Calculated properties

The neutral point defect V_P (site 1 of 4) in Ga₄BNP₄ [Cm] (30-atom simulation cell) was studied in PBEsol, where its net magnetic moment of the simulation cell (spin only) equals 0.993 Bohr magnetons and its largest on-site spin moment equals 0.152 Bohr magnetons. A (11-20) slab of MgLaPd₄In₂ [R-3m] (film thickness 6.8 Å) was studied in PBEsol, where its workfunction equals 3.97 eV. Ti₄Cu₃Ag₃ [Amm2] was studied in HSE06 (remark: not the ground state), where its volume per atom equals 15.7 Å3/atom. A slab cut parallel to the (001) plane of RuIr₃Co (thickness t ≈ 10 Å (ordered-cell indices)) was studied in r2SCAN (remark: doubtful), where its DOS within ~0.2 eV of EF equals 1.033 states/eV per atom, its spin polarisation of the electronic states near the Fermi level equals -5.59 % and its largest on-site spin moment equals 1.903 Bohr magnetons. Within HSE12, the neutral point defect Pt_Se (site 1 of 4) in SnPt₃Se₈ [P-3m1] (36-atom simulation cell) is found to have a DOS within ~0.4 eV of EF of 0.045 states/eV per atom. A (11-20) slab of ordered Ti₂CS₀.₅Se₀.₅ [P-6m2] (film thickness 6.4 Å) was studied in r2SCAN, where its DOS within ~0.2 eV of EF equals 0.539 states/eV per atom. The neutral point defect V_Zr in C15 ZrFe₂ [Fd-3m] (24-atom supercell, Fe-rich conditions) was studied in SCAN (remark: doubtful: it includes the strain energy of another functional's geometry), where its defect formation enthalpy ΔHf equals 2.58 eV. Within vdW-DF2, Sc₂RhGa₃ [P6₃/mmc] (remark: doubtful: the average over energy may be far from the value at the Fermi level itself, and can even change the other way) is found to have a DOS within ~0.4 eV of EF of 0.705 states/eV per atom. The (100) surface of MoPt5 [Cmmm] (7.8 Å film) was studied in TM, where its workfunction equals 5.31 eV. In₂AlPAs₂ [I-4m2] was studied in r2SCAN, where its volume per atom equals 25.6 Å3/atom. Within HSE06, As substituting for S in Ba2SH2 [P-3m1] (1 in 6) (remark: doubtful: the run may have ended in a false, metastable or unconverged electronic or spin state) is found to have a calculated maximum gap around the Fermi energy of 1.383 eV and a calculated ε(lowest unoccupied) − ε(highest occupied) of 0.765 eV. The neutral point defect V_Tl (6-fold site) in CaTl₂HgF₆ [P1] (30-atom simulation cell) was studied in r2SCAN, where its net magnetic moment of the simulation cell (spin only) equals 1 Bohr magnetons and its largest on-site spin moment equals 0.362 Bohr magnetons. ordered NbW₀.₅Mo₀.₅C₂ [P3m1] was studied in r2SCAN, where its a equals 2.977 Å, its cell length c equals 11.41 Å, its ρ equals 9.739 g/cm3, its mean NN distance equals 2.207 Å and its shortest interatomic distance equals 2.178 Å. Sc₆CoNiIn₄ [I4/mmm] was studied in optB88-vdW, where its DOS within ~0.4 eV of EF equals 0.725 states/eV per atom. The (001) surface of FeAl [Imma] (12.2 Å film) was studied in PBEsol, where its E_surf equals 1.91 J/m^2. Within PBEsol, bcc wolfram is found to have a DOS within ~0.4 eV of EF of 0.539 states/eV per atom. A (100) slab of LaRh₂SbAs [P4/nmm] (film thickness 8.8 Å) was studied in HSE06, where its calculated bandgap energy equals 0.00 eV. Within HSE06, BaAg2SiSe4 [I-42m] is found to have a calculated maximum gap around the Fermi energy of 1.283 eV and a calculated ε(lowest unoccupied) − ε(highest occupied) of 1.283 eV. In experiments on BaAg2SiSe4 (I-42m), the band gap is 1.83 eV (tetragonal). Rb2NaMnH6 [P-3m1] was studied in MACE-MPA-0+D3(BJ) (machine-learned potential), where its bulk modulus equals 18 GPa. Within PBEsol, trititanium tetranitride [Pnma] is found to have a volume per atom of 9.8 Å3/atom. Within r2SCAN, the neutral point defect V_O in Ba₂LuBiO₆ [Fm-3m] (30-atom host supercell, chemical potentials taken from the elemental phases) is found to have a defect formation enthalpy ΔHf of 2.69 eV. Within PET-MAD-S 1.6 (machine-learned potential), RaAgSF [P4/nmm] is found to have a lowest ω_opt(Γ) (< 0 if imaginary) of 39.95 1/cm. Within LDA, the point defect Al_In (5-fold site) in In₃GeO₆ [Cmc2₁] (1 in every 12 substituted) is found to have a DOS within ~0.4 eV of EF of 0.117 states/eV per atom. Within HSE06, Zn-site B (4-fold site) in ordered inverse spinel Zn2TiO4 (1 in 8) is found to have a calculated maximum gap around the Fermi energy of 2.925 eV, a calculated ε(lowest unoccupied) − ε(highest occupied) of 0.000 eV, a net magnetic moment of the simulation cell (spin only) of 1 Bohr magnetons and a largest on-site spin moment of 0.295 Bohr magnetons. As measured, undoped Zn2TiO4 (cubic inverse spinel, Fd-3m) has an optical gap of 3.44 eV (direct Tauc plot, phase assigned within multiphase powder, diffuse reflectance Tauc plot). Within HSE06, the (100) surface of Fe3Ir [Pmmn] (4.0 Å film) (remark: doubtful: it includes the strain energy of another functional's geometry) is found to have an E_surf of 1.05 J/m^2. ordered Ta₀.₈Nb₀.₂ [I4/m] was studied in rev-vdW-DF2, where its DOS within ~0.2 eV of EF equals 1.381 states/eV per atom. Within rVV10, GaS2 [P-1] (remark: doubtful: it relaxed to a cell whose proportions differ from the given one's by over 8%) is found to have a calculated bandgap energy of 0.87 eV. The neutral point defect V_O (5-fold site) in Na₄UO₅ [I4/m] (40-atom simulation cell) was studied in PBEsol, where its maximum host-atom displacement equals 0.273 Å. The (001) surface of VAl12 [Im-3] (3.8 Å film) was studied in r²SCAN+rVV10 (remark: doubtful), where its spin polarisation of the electronic states near the Fermi level equals 14.43 %. SrMg₂Ag [Cmcm] was studied in PBEsol, where its bulk modulus equals 35 GPa. The neutral point defect Bᵢ in Ca₃Pd₂ [P4/mbm] (30-atom supercell, Ca-rich conditions) was studied in vdW-DF3-opt2 (remark: doubtful: it includes the strain energy of another functional's geometry), where its defect formation enthalpy ΔHf equals 1.34 eV. Within PBEsol, a (100) slab of LaPdAuGe₂ [P4/nmm] (film thickness 8.8 Å) is found to have a DOS within ~0.2 eV of EF of 0.648 states/eV per atom.